DFT-LDA predicts that 1L-NbOCl$_2$ in the NbOI$_2$-type phase (at -2% strain along the halogen-bridged axis with the other axis held, in a form with the cell's two metals shifted opposite ways, on the polar form's lattice) (remark: not checked against measurements) has an energy relative to the polar phase of 3.55 meV per 8-atom cell.
DFT-LDA gives an NbOI2-type monolayer of NbOBr2 (at +1% biaxial strain, in a form with no polar shift, on the polar form's lattice) (remark: not checked against measurements) an energy relative to the polar phase of 9.94 meV per 8-atom cell.